With GGA-PBE, we obtain for tetragonal InLiMg$_6$O$_8$ in P4/mmm, tetragonal (remark: doubtful) a hole effective mass (harmonic mean over directions) of 1.549 m_0.
Calculations on cubic barium stannate in Pm$\bar{3}$m, cubic with GGA-PBEsol (remark: doubtful) yield a hole effective mass (harmonic mean over directions) of 0.943 m_0.
With WC, we obtain for cubic Na$_2$NbO$_6$V in Fm$\bar{3}$m, cubic (remark: doubtful) a hole effective mass (harmonic mean over directions) of 1.589 m_0.
With GGA-PBEsol, we obtain for rhombohedral ordered ZnS$_{0.5}$Se$_{0.5}$ in R3m, rhombohedral (at a pressure of 2 GPa) a hole effective mass (harmonic mean over directions) of 0.282 m_0.
Calculations on monoclinic BaO$_6$PbZr$_2$ in Cm, monoclinic with GGA-PBE (remark: doubtful) yield a hole effective mass (harmonic mean over directions) of 1.562 m_0.
Calculations on trigonal AsB$_6$Sb$_5$ in P3m1, trigonal with LDA yield a hole effective mass (harmonic mean over directions) of 0.221 m_0.
Calculations on orthorhombic tantalum pentoxide in Cmmm, orthorhombic (uniaxially strained by +0.75% along [010]) with GGA-PBEsol yield a hole effective mass (harmonic mean over directions) of 2.151 m_0, a strain energy E$_s$ of 0.597 meV per atom and a uniaxial stress (+ tensile, − compressive) of 2.010 GPa.
With r²SCAN, we obtain for orthorhombic ordered Cd$_{0.2}$Zn$_{0.8}$S$_{0.2}$Se$_{0.8}$ in Imm2, orthorhombic (+2.4% [001]/[100] shear strain) a hole effective mass (harmonic mean over directions) of 0.309 m_0, a strain energy E$_s$ of 1.520 meV per atom and a stress in shear of 0.881 GPa.